Computed values

Q: What does PBEsol give for tetragonal Cs$_2$KInBr$_4$ in I4/mmm, #139 (remark: doubtful: the cell and its end members may not have kept one structure)?
A: The formation energy referenced to the I4/mmm phases of K$_3$InBr$_4$ and Cs$_3$InBr$_4$ is 23.97 meV per atom.

Q: What does PBEsol give for rhombohedral Ag$_4$Sn$_2$Se$_5$ in R$\bar{3}$m, #166?
A: The elastic stiffness constant C$_{33}$ is 91.11 GPa, the elastic stiffness constant C$_{44}$ is 9.69 GPa, the ν$_H$ is 0.413, the longitudinal sound velocity v$_l$ (polycrystalline) is 3.354 km s⁻¹, the aggregate shear-wave velocity V$_S$ is 1.294 km s⁻¹ and the θ$_D$ from the mean sound velocity is 150.7 K.

Q: What does SevenNet-0 (machine-learned potential) give for $\mathrm{V_{Th}}^{0}$ in monoclinic BaThP$_2$O$_8$ in C2/c, #15 (48-atom cell, from the pure elements)?
A: The E$_{form}$ is 17.47 eV.

Task: estimate the HSE06 result for $\mathrm{Ge_{Al}}$ (site 2 of 2) in tetragonal ordered In$_{0.25}$Ga$_{0.25}$Al$_{0.5}$P in I$\bar{4}$, #82 (1 in 10).
Answer: calculated largest E$_g$ near the Fermi energy 2.064 eV and calculated highest occupied to lowest unoccupied eigenvalue gap 0.000 eV

Q: What does PBEsol give for monoclinic Zn$_5$In$_2$Te$_6$Se$_2$ in Cm, #8?
A: The direction-averaged hole mass m$_h$ (harmonic mean) is 0.269 m_e and the formation energy referenced to the I$\bar{4}$m2 phases of Zn$_5$In$_2$Se$_8$ and Zn$_5$In$_2$Te$_8$ is 12.63 meV per atom.

Task: estimate the PBEsol result for the (001) surface of tetragonal Ta$_4$In in I4/m, #87 (5.2 Å film).
Answer: E$_{vac}$ − E$_F$ 3.76 eV

Q: What does MS-PBEl give for the (101) surface of tetragonal SnTe$_3$ in P4/nmm, #129 (8.3 Å film)?
A: The E$_{vac}$ − E$_F$ is 4.50 eV.

Q: What does PBEsol give for $\mathrm{Y_{La}}$ in orthorhombic ordered LaZn$_2$Ga$_{0.5}$Al$_{1.5}$ in C222, #21 (1 in 6)?
A: The ΔE$_{sub}$ is 0.28 eV.